Computed values

rhombohedral Al$_2$BeSeS$_3$ (space group R$\bar{3}$m) was studied in GGA-PBE, where its net magnetization equals 0.0 μ_B/atom.
monoclinic NiSrNa$_2$F$_6$ (space group Pc) was studied in r²SCAN, where its atomic volume equals 13 Å³/atom.